Computed values

Q: What does r2SCAN+rVV10 give for a sheet of MgSn2O3 in Pmmn (1 layer)?
A: The valence band maximum below the vacuum level is 5.52 eV.

Task: estimate the DFT (PBEsol) result for the tetragonal CaLaYAg(110) surface in P4mm, no. 99 (t_film = 12.8 Å).
Answer: average DOS within approximately ±0.2 eV of the Fermi level 1.208 states/eV per atom

Task: estimate the r2SCAN+D3(BJ) result for orthorhombic GaAlSe3 in Cmc21, no. 36.
Answer: calculated band gap Eg 1.31 eV

Task: estimate the MACE-MPA-0 (machine-learned potential) result for a neutral germanium vacancy defect (Vac_Ge) (site 3 of 4) in orthorhombic ordered Sn0.125Ge0.75Si0.125 in Amm2, no. 38 (32-atom supercell, elemental reference states).
Answer: E_form 1.96 eV

Task: estimate the MACE-MPA-0 (machine-learned potential) result for rhombohedral HfZr2MoC4 in R3m, no. 160 (remark: without LO-TO splitting).
Answer: ω_max(Γ) 659 cm⁻¹

Q: What does SevenNet-l3i5 (machine-learned potential) give for ScZrTaO6 in P42nm?
A: The C44 is 83.26 GPa, the Hill-averaged Poisson ratio is 0.306, the isotropic aggregate VP is 7.184 km/s, the shear sound speed (polycrystalline) is 3.796 km/s and the Debye temperature (elastic) is 543.9 K.

Task: estimate the vdW-DF-C09 result for Au substituting for Pt in CrPtPd6 in P4/mmm (1 in 4) (remark: doubtful: it includes the strain energy of another functional's geometry).
Answer: substitution energy E_sub -0.03 eV

Task: estimate the DFT (r2SCAN) result for orthorhombic FeSN in Pmn21, no. 31.
Answer: V/N 10.3 Å³/atom

Task: estimate the SevenNet-l3i5+D3(BJ) (machine-learned potential) result for LiNbO3-type ZnSnO3 in R3c, no. 161.
Answer: E_form -1.61 eV atom⁻¹

Task: estimate the hybrid DFT (HSE06) result for a neutral Ga-on-In antisite in InGaPSb in I212121 (32-atom cell).
Answer: calculated widest gap in the density of states around EF 0.956 eV and calculated HOMO-LUMO energy gap ΔEHL 0.956 eV

Task: estimate the HSE06+D3(BJ) result for a neutral Se interstitial in Ta3MoS6Se2 in Imm2 (24-atom cell, from the pure elements) (remark: doubtful: it includes the strain energy of another functional's geometry).
Answer: E_form 1.32 eV

Task: estimate the hybrid DFT (HSE06) result for rhombohedral HfFeNi4 in R3m, no. 160.
Answer: E_form -0.30 eV atom⁻¹

Q: What does hybrid DFT (HSE06) give for cubic MgTl2MnF6 in Fm-3m, no. 225?
A: The calculated widest gap in the density of states around EF is 4.923 eV, the calculated HOMO-LUMO energy gap ΔEHL is 4.923 eV and the max. atomic spin moment ms is 4.500 μ_B.

Q: What does GAM give for trigonal MnFe2Co2 in P3m1, no. 156?
A: The average DOS within approximately ±0.4 eV of the Fermi level is 1.355 states/eV per atom, the degree of spin polarisation around EF is -41.10 % and the max. atomic spin moment ms is 2.758 μ_B.

Q: What does hybrid DFT (HSE06) give for a neutral Ni vacancy in RbNiBr3 in P63/mmc (30-atom cell, from the pure elements) (remark: not the ground state; doubtful: it includes the strain energy of another functional's geometry)?
A: The E_form is 4.99 eV.

Task: estimate the DFT (LDA) result for a neutral N interstitial in Sc2GaAlN4 in I-4 (32-atom cell).
Answer: total spin moment ms of the cell 1 μ_B and max. atomic spin moment ms 0.346 μ_B

Q: What does hybrid DFT (HSE06) give for a neutral O interstitial in InAl5As6 in P1 (36-atom cell)?
A: The calculated widest gap in the density of states around EF is 2.165 eV and the calculated HOMO-LUMO energy gap ΔEHL is 2.165 eV.

Task: estimate the BLYP result for monoclinic Co2Pd2Ni5 in C2/m, no. 12.
Answer: average DOS within approximately ±0.4 eV of the Fermi level 1.320 states/eV per atom, degree of spin polarisation around EF -68.92 % and max. atomic spin moment ms 1.810 μ_B

Task: estimate the DFT (r2SCAN) result for the (10-10) surface of ScMoO2 in R-3m (4.4 Å film).
Answer: vacuum work function 3.95 eV

Q: What does DFT (PBEsol) give for a neutral Ga-on-Ca antisite in Ca2Ni2GaC in Immm (24-atom cell)?
A: The average DOS within approximately ±0.4 eV of the Fermi level is 0.428 states/eV per atom.

Q: What does DFT (r2SCAN) give for a substitutional palladium impurity at the silicon site (Pd_Si) in Cr3Si-type Nb3Si (site fraction 1/8)?
A: The average DOS within approximately ±0.4 eV of the Fermi level is 0.968 states/eV per atom.

Task: estimate the rVV10 result for a 2D form of 2H-NbTe2 (1 ML).
Answer: vacuum work function 5.15 eV

Q: What does DFT (PBEsol) give for monoclinic Ga2Al5PAs6 in Cm, no. 8?
A: The calculated widest gap in the density of states around EF is 1.289 eV and the calculated HOMO-LUMO energy gap ΔEHL is 1.289 eV.

Task: estimate the hybrid DFT (HSE06) result for MgZrRh in Pnma.
Answer: calculated band gap Eg 0.00 eV

Q: What does GW (G₀W₀@r2SCAN) give for a substitutional niobium impurity at the sulfur site (Nb_S) in monoclinic SO3 in P21/c, no. 14 (site fraction 1/8) (remark: doubtful)?
A: The calculated widest gap in the density of states around EF is 4.367 eV.

Q: What does HSE03 give for orthorhombic AlCoNiCu in Pmmm, no. 47?
A: The magnetic moment is 0.42 Bohr magnetons per atom.

Task: estimate the hybrid DFT (HSE06) result for the hexagonal Hf4AuGeN2(11-20) surface in P-6m2, no. 187 (t_film = 8.0 Å).
Answer: vacuum work function 3.51 eV

Q: What does SCAN+rVV10 give for hexagonal Ta2Mn3Au in P63/mmc, no. 194?
A: The average DOS within approximately ±0.4 eV of the Fermi level is 0.810 states/eV per atom.

Q: What does DFT (r2SCAN) give for a substitutional germanium impurity at the carbon site (Ge_C) (site 3 of 3) in monoclinic Zr2Ta3C5 in C2/m, no. 12 (site fraction 1/15)?
A: The average DOS within approximately ±0.4 eV of the Fermi level is 0.273 states/eV per atom.

Q: What does DFT (PBEsol) give for Cd6Hg12Zn3Te20I in Cm?
A: The calculated HOMO-LUMO energy gap ΔEHL is 0.000 eV.

Q: What does DFT (r2SCAN) give for BaSrPbV2O8 in R3m (remark: doubtful)?
A: The directional harmonic mean hole mass ⟨1/mh*⟩⁻¹ is 2.402 m₀.

Q: What does DFT (r2SCAN) give for a neutral arsenic vacancy defect (Vac_As) (site 3 of 4) in trigonal ordered InP0.5As0.5 in P3m1, no. 156 (simulation box of 48 atoms)?
A: The average nearest-neighbor outward relaxation at the defect site is -0.257 Å and the maximum host-atom displacement is 0.403 Å.